Formula & Symmetry & Case & Method & Density of states within about 0.4 eV of the Fermi level [states/eV per atom] & Spin polarisation near the Fermi level [%] & Net spin moment of the cell [μB] & Largest spin moment on one atom [μB] \\
\hline
CaFe4Sb12 & Im-3 & As substituting for Sb, 1 in 24 & LDA & 0.722 & -42.28 & 3.92 & 0.574 \\
Ba$_2$ZrCrO$_6$ & Fm$\bar{3}$m & molybdenum atom occupying a chromium lattice site, 1 in 4 & r²SCAN & 0.191 & 99.74 & 8 & 2.310 \\